Simulation summary

Formula	Space group	System	Method	Remark	Result
amorphous phase of In-Ga-Zn-O with 4:1:1 cation stoichiometry	-	O atom (neighbours Ga at 1.94 Å (which has 3 O), In at 2.05 Å (4 O), In at 2.30 Å (6 O), In at 2.33 Å (6 O); 3.17 Å from the defect) at an O vacancy holding one H (charge -1; as H on metal; the missing O was bonded to 2 In, 1 Ga and 1 Zn; nearest metals In at 1.7 Å, Ga at 1.8 Å, Zn at 2.3 Å, In at 2.5 Å and Zn at 3.8 Å)	HSE06 ΔSCF on r2SCAN geometries	not checked against measurements; a learned potential made the glass; metals trap two of the electrons, and in HSE06 such forms are almost never as stable as charge +1; without the cell's charged background, about 0.2 eV higher per unit of positive charge	core-level O 1s binding-energy shift (relative to its element's mean in the defect-free film) 0.23 eV
vacuum-separated Hf$_{0.5}$Zr$_{0.5}$O$_{2}$ (101) slab containing 8 cation planes and constructed from the non-centrosymmetric orthorhombic structure (space group Pca2_1)	-	spontaneous polarization along c, Hf/Zr/Hf/Zr plane sequence, top and bottom surfaces each with 2 H$_{2}$O added per 37 Å²	PBEsol on r2SCAN+rVV10 geometries	not checked against measurements; it may have no barrier to the lower form; sensitive to the arrangement of H; only metastable	vacuum level at the polarization's positive face minus that at its negative face -1.83 eV
wurtzite GaN	-	substitutional Li on the Ga site paired with substitutional B on the Ga site, charge -2, C1 symmetry, local vibrational mode: the 6th highest of 8 found about its light atoms, in a phonon gap	r²SCAN	its lab check passed, but had no case like this; further local modes may be missing	harmonic wavenumber 475 cm-1; harmonic wavenumber (¹⁰B in place of ¹¹B at the defect's B) 478 cm-1
aqueous cleavage of the Si-Si bond of SiH(OSiH3)2-SiH3 (a cluster model of silicon's native oxide) by HF with H3O⁺	-	with 3 extra water molecules treated explicitly, 1 mol L⁻¹ preassembled etchant, via an associative pathway	B3LYP-D4/C-PCM	this method missed its lab check	Gibbs energy rise at 25 °C (between the two points that set ωB97M-V's barrier) 145.2 kJ/mol
4H-SiC	P6$_{3}$mc	N interstitial, 4H polytype, -1 charge state, free-carrier scattering neglected, directionally averaged	PBEsol (partly with r2SCAN force constants) + T-matrix and Boltzmann transport	the same calculation in r2SCAN missed its lab check on dopants that give free carriers; the defect's scattering is probably a little low; from a small supercell, whose images affect the defect strongly	lattice thermal conductivity at 300 K (1e17 defects/cm³) 422 W/(m K); lattice thermal conductivity at 300 K (1e18 defects/cm³) 401 W/(m K); lattice thermal conductivity at 300 K (1e19 defects/cm³) 317 W/(m K); lattice thermal conductivity at 300 K (1e20 defects/cm³) 159 W/(m K)
alpha-quartz SiO$_{2}$	P3$_{2}$21	B interstitial, overall spin moment 0 μB when the defect charge is -1, 1 μB when it is -2, metastable arrangement when it is -2	HISS	such barriers missed their lab check, and real ones can be far lower	classical capture barrier from the configuration-coordinate curves (electron capture at charge -1) 0.11 eV; Marcus capture barrier (electron capture at charge -1) 0.10 eV
F-43m BP containing 6.7×10²⁰ cm⁻³ of C_B defects (1.56% of B sites)	-	without spin-orbit coupling, periodic arrangement of neutral dopant atoms, undoped bulk r2SCAN cell dimensions	TASK on r2SCAN geometries	not checked against measurements	Fermi level above the conduction band edge (undoped host with as many electrons in jellium) 0.199 eV
non-crystalline In-Ga oxide of metal composition In:Ga = 2:1	-	In atom (neighbours O at 2.11, 2.13, 2.15, 2.24, 2.25 and 2.39 Å; nearest metal In at 3.35 Å; 3.11 Å from the defect) at interstitial H (charge +1; as a hydroxyl; nearest metals Ga at 2.4 Å, In at 2.6 Å, Ga at 2.9 Å, In at 2.9 Å and In at 3.1 Å)	r²SCAN	not checked against measurements; a learned potential made the glass; without the cell's charged background, about 0.2 eV higher per unit of positive charge; with the core hole its sign may differ	initial-state In 1s binding-energy shift (relative to its element's mean in the defect-free film) 0.39 eV; initial-state In 1s binding-energy shift (relative to the same atom without the defect) 0.46 eV